Computed values

Calculations on gaseous Ru(dmpd)2 (10 Pa in 100 Pa of N2, dmpd: 2,4-dimethylpentadienyl) with unimolecular rate theory on ωB97M(2)//PBE0-D3(BJ) (remark: the same calculation in ωB97M-V missed its lab check on main-group rates) yield a log10 of the upper-bound overall first-order rate of one-step unimolecular decomposition in s⁻¹ at 100 °C of -37.6, a log10 of the upper-bound overall first-order rate of one-step unimolecular decomposition in s⁻¹ at 200 °C of -26.0, a log10 of the upper-bound overall first-order rate of one-step unimolecular decomposition in s⁻¹ at 300 °C of -18.2, a log10 of the upper-bound overall first-order rate of one-step unimolecular decomposition in s⁻¹ at 400 °C of -12.5 and a lower bound on the temperature at which the total one-step unimolecular decomposition rate reaches 0.01 s⁻¹ of 705 °C.

Calculations on antipolar orthorhombic (Pbca) Hf0.5Zr0.5O2 with Ba on 3.12% of the cation sites and compensating vacancies on 1.56% of the O sites (stress-free, one quasi-random Zr16Hf15BaO63 cell) with r2SCAN+rVV10 yield a CN_eff(O) of 3.3 and a mean bond distance of O to its bonded neighbours of 2.136 Å.

With PBEsol on HSE06 geometries, we obtain for a vacancy of Zr in ZrSiO4 (I41/amd) (charge -3, spin 1/2, about Cs symmetry, nucleus: O with 1 Si at 1.61 Å and 2 Zr at 2.15 to 2.30 Å, 2.73 Å from the atom with the most spin, mean of 2 alike) (remark: this charge is never the stable one; the state is in doubt) an isotropic ¹⁷O hyperfine constant A_iso of -0.12 MHz, an anisotropic ¹⁷O hyperfine coupling constant b (A∥ = a + 2b) of -5.79 MHz, a ¹⁷O quadrupolar coupling constant CQ of -2.19 MHz and a Voronoi spin population of the atom of 0.034 electrons.

Calculations on the gas-phase dissociative ionization e⁻ + GaH(NMe2) → Ga(NMe2) + H⁺ + 2 e⁻ with B2GP-PLYP-D3(BJ)//ωB97X-D3(BJ) (remark: not checked against measurements) yield a 0 K thermochemical threshold energy of 14.83 eV.

With r2SCAN+rVV10, we obtain for SnS-structured monolayer SnTe (at +4% strain along the zigzag axis with the other axis held, relaxed from a polar start) (remark: not checked against measurements; another form is lower than the polar one) a 2D normal stress along the armchair axis (tension positive, compression negative) of 0.59 N/m and a 2D membrane stress in the zigzag (ZZ) direction (+ tensile, − compressive) of 1.53 N/m.

With DFT-PBEsol, we obtain for Cu (fcc) sigma-9 (221)[1-10] symmetric tilt boundary containing Ti (one solute atom per 0.77 nm²) (remark: only its sign in r2SCAN was checked against measurements) a Rice-Wang change in work of separation per solute atom, solute at its most stable site on either fracture surface (negative if embrittling) of -0.02 eV.

Calculations on La2TeI2 (R-3m) (r2SCAN structure) with DFT-HSE06 (remark: without dispersion, so weakly bound layers or chains may lie too far apart) yield a G/A (ballistic) across (0001) of 0.0129 ×10¹⁵ S/m², a G/A (ballistic) across (10-10) of 0.252 ×10¹⁵ S/m², a G/A (ballistic) across (11-20) of 0.249 ×10¹⁵ S/m² and a G/A (ballistic) across (10-11) of 0.250 ×10¹⁵ S/m².

With r2SCAN ΔSCF on r2SCAN+rVV10 geometries, we obtain for a C atom (in C3H9Si; bonded to 3 H and Si, and to Si of the surface) of the adsorbed product of the step SiMe3(NMe2) → SiMe3* + NMe2* on pristine β-Si3N4(0001) (coverage 0.67 per nm²) (remark: not checked against measurements; the surface is metastable, as it has a lower form; the product may have lower forms) a ΔBE(C 1s) vs. C bonded to 3 H and 1 Si in Me3SiNMe2(g) of 0.72 eV, a C 1s core-level shift in the initial-state approximation, referenced to C bonded to 3 H and Si in gaseous Me3SiNMe2 of 2.42 eV and a final-state contribution to the C 1s core-level shift relative to C bonded to 3 H and Si in gas-phase SiMe3(NMe2) of -1.70 eV.

Calculations on a Ga atom (bonded to 4 O; 3.16 Å from the defect) at an O vacancy (charge +2; the missing O was bonded to 1 In and 2 Ga; nearest metals In at 2.0 Å, Ga at 2.7 Å, Ga at 3.0 Å, Ga at 3.2 Å and Ga at 3.7 Å) in a-InGaZnO4 (low density, 4.75 g/cc) with HSE06 on r2SCAN geometries (remark: such values missed their lab check; a learned potential made the glass; includes a lasting rearrangement of the glass) yield a ⁷¹Ga QCC (C_Q) of 22.6 MHz.

With HISS + transition-state theory with r2SCAN prefactors, we obtain for interstitial hydrogen in amorphous Ga2O3 (180-atom sample no. 3) (remark: a learned potential made the glass; the activation energy is too high, to judge by measurements) a trap-limited defect diffusivity at 100 °C as log10(D in cm²/s), EF at the CBM, trapping in charge state -1 of -23.4, a trap-limited defect diffusivity at 200 °C as log10(D in cm²/s), EF at the CBM, trapping in charge state -1 of -18.7, a trap-limited defect diffusivity at 300 °C as log10(D in cm²/s), EF at the CBM, trapping in charge state -1 of -15.6 and a trap-limited defect diffusivity at 400 °C as log10(D in cm²/s), EF at the CBM, trapping in charge state -1 of -13.5.

Calculations on an isolated pair of neutral Li and Mn atoms (lowest electronic state found, relative to the separate atoms) with scalar-relativistic r2SCAN (remark: not checked against measurements) yield an interaction potential at an internuclear distance of 0.3 Å of 704.1 eV, an interaction potential at an internuclear distance of 0.35 Å of 478.0 eV, an interaction potential at an internuclear distance of 0.4 Å of 336.4 eV, an interaction potential at an internuclear distance of 0.45 Å of 244.6 eV, an interaction potential at an internuclear distance of 0.5 Å of 183.0 eV and an interaction potential at an internuclear distance of 0.6 Å of 108.1 eV.

With RPBE on rescaled r2SCAN geometries, we obtain for a freestanding 3.91 nm (111) film of Al (Fm-3m) (17 atomic layers, 300 K, current along [10-1]) (remark: not checked against measurements) a G_ball/W (ΔEF = -0.2 eV) of 60.6 G₀/nm, a G_ball/W (ΔEF = -0.1 eV) of 60.7 G₀/nm, a G_ball/W (ΔEF = +0.1 eV) of 60.3 G₀/nm and a G_ball/W (ΔEF = +0.2 eV) of 60.5 G₀/nm.

With transition-state theory on r2SCAN+rVV10, we obtain for the reaction Ru(C6H6)(chd) → C12H13Ru* + H* (by C-H scission; Ru(C6H6)(chd) = (benzene)(1,3-cyclohexadiene)ruthenium) on bare Ru(0001) surface (1.01 nm² cell, gas at 10 Pa) (remark: this method missed its lab check on sticking probabilities; crowded by its periodic images) a lg(k_rev/s⁻¹), T = 250 °C of 8.4 and a base-10 logarithm of the reactive sticking coefficient, 250 °C of 0.0.

With DFT-r2SCAN, we obtain for Ni2SbTe2 (P63/mmc) (r2SCAN structure) (remark: without dispersion, so weakly bound layers or chains may lie too far apart) a resistivity–mean free path product for transport along a, constant-λ approximation of 15.9 ×10⁻¹⁶ Ω m², a c-axis ρ₀λ figure of merit in the constant-mean-free-path approximation of 56.0 ×10⁻¹⁶ Ω m² and a ratio λ/⟨σ⟩ of mean free path to direction-averaged conductivity (constant λ) of 20.9 ×10⁻¹⁶ Ω m².

Calculations on self-trapped holes (a peroxide at charge +2) in amorphous In-Ga-Zn oxide (In:Ga:Zn = 3:1:1) (on atoms within a few Å of an O site at the top of the valence band, originally bonded to Zn at 1.87 Å, Ga at 1.92 Å, In at 2.03 Å) with DD-PBE0 (remark: a learned potential made the glass; not checked against measurements, and a related check on crystals missed; a single hole may be bound too weakly; one site in one model) yield an effective two-electron correlation energy (U_eff) of -0.24 eV.

Calculations on dissociative electron capture by gaseous ZrFCl2 to give ZrCl2⁻ and atomic fluorine with PBE0-D3(BJ)//ωB97X-D3(BJ) (remark: not checked against measurements) yield a 0 K thermochemical threshold energy of 5.41 eV.

With HSE06 on r2SCAN+rVV10 geometries, we obtain for an unsupported 8-cation-layer (011) slab cleaved from ferroelectric o-HfO2 (Pca21) (polar axis c, at +1.5% biaxial strain, with 1 × (OH⁻ added on the positive face and H⁺ added on the negative face) per 38 Å² cell) (remark: not checked against measurements; sensitive to the arrangement of H; the k-mesh can miss a band edge) a surface ionization energy at the positive end of the polarization of 7.75 eV, an E_vac − E_VBM at the negative polar surface of 6.00 eV, an electron affinity (EA) on the face with positive polarisation charge of 3.06 eV, a χ (P⁻ surface) of 1.31 eV and a computed bandgap (counting any surface states) of 4.69 eV.

Calculations on the Ga self-interstitial in 3C-GaP (charge +1, atom: Ga with 4 Ga at 2.57 Å and 6 P at 2.75 to 2.76 Å, part of the defect) with PBEsol ΔSCF on r2SCAN geometries (remark: such values missed their lab check, which had only other elements) yield a ΔBE(Ga 2p) vs. defect-free bulk of 0.15 eV.

With r2SCAN+rVV10 with HSE06 band edges, we obtain for Fe substituting for B in h-BN (remark: this method missed its lab check on levels) a 0–0 transition energy for hole capture starting from charge state -1 of 3.80 eV, an E_rel (h⁺ capture at q = -1) of 0.46 eV, a mean energy of the phonons coupled to hole capture by a centre of charge -1 of 115 meV, a classical barrier for nonradiative hole capture in charge state -1 of 6.07 eV and an emission bandwidth at room temperature for hole capture by a center of charge -1 of 0.55 eV.

With r2SCAN + a Boltzmann size-effect model, we obtain for ZnCdPt2 (P4/mmm) ((111) top surface, current in that plane and perpendicular to [1-10], single crystal with fully diffuse surfaces) (remark: not checked against measurements; its bulk resistivity comes from a calculation that missed its lab check) a 295 K resistivity of a 5 nm-thick film of 11.2 μΩ·cm, a 295 K resistivity of a 10 nm-thick film of 7.32 μΩ·cm and a 295 K resistivity of a 20 nm-thick film of 5.13 μΩ·cm.

With HSE06-D3(BJ)//r2SCAN+rVV10, we obtain for the reaction [C4H9S]* + MoCl5 → Cl* + [C4H9S]MoCl4 at a full inhibitor layer of butanethiol (bound by BuSH + OH* → C4H9S* + H2O; 5.6 per nm²) on Cu2O(100) with 5.6 bridging OH/nm² (model of native copper oxide) (1.43 nm² cell) (remark: not checked against measurements; a surface atom is drawn up, over an unknown barrier; its electronic state is in doubt; other bonds change too) a ΔE, separated reactants → adsorbed products of 0.70 eV.

With r2SCAN ΔSCF on r2SCAN+rVV10 geometries, we obtain for a C atom (bonded to 3 H and C; one of 6 alike) of gaseous bis(tert-butylimido)bis(dimethylamido)tungsten (W(NtBu)2(NMe2)2) (isolated molecule) (remark: its lab check passed, but lacked some of these elements) a C 1s BE (vs. E_vac, one-point calibration to experiment) of 289.85 eV, a C 1s BE shift from C with 4 bonded H neighbors in CH4 vapor of -1.00 eV, a C 1s binding-energy shift excluding final-state relaxation, relative to C coordinated to 4 H in gaseous CH4 of 0.09 eV and a screening contribution to the C 1s binding energy shift with respect to C bound to 4 H atoms in gaseous CH4 of -1.09 eV.

Calculations on Al substituting for Si adjacent to C substituting for Si in alpha-quartz SiO2 (P3221) (charge +1, spin 1, about C1 symmetry, nucleus: Si with 4 O at 1.60 to 1.66 Å, 1.66 Å from the atom with the most spin) with r2SCAN on HSE06 geometries (remark: the isotropic part lacks core polarization) yield an isotropic hyperfine constant a(²⁹Si) of 19.9 MHz and an anisotropic ²⁹Si hyperfine constant b (A∥ = a + 2b) of -0.31 MHz.

Calculations on an O vacancy (charge +1; the missing O was bonded to 1 Ga and 2 Zn; nearest metals Ga at 1.8 Å, Zn at 2.0 Å, Zn at 2.7 Å, Zn at 2.8 Å and Zn at 2.8 Å) in a-GaZnO (Ga:Zn = 1:5) with DFT-r2SCAN (remark: not checked against measurements; a learned potential made the glass; this form is never the stable one in HSE06) yield an overall ESR hyperfine broadening from In, Ga and H nuclei (standard deviation σ) of 73.4 mT, a root-mean-square width of the entire electron spin resonance spectrum arising from indium, gallium and hydrogen hyperfine interactions (neglecting the nucleus that broadens it most) of 1.0 mT and an effective fraction of the ~150-atom cell over which the spin is delocalised (participation ratio) of 0.044.